Computed values

* corundum (aluminum(III) oxide), Zn_Al center, charge +1, spin 1, about C3 symmetry, nucleus: Al with 6 O at 1.84 to 1.96 Å, 1.9 Å from the atom with the most spin, mean of 3 alike: PBEsol on HSE06 geometries (remark: the sign means little, as η is near 1) ²⁷Al quadrupolar coupling constant -2.13 MHz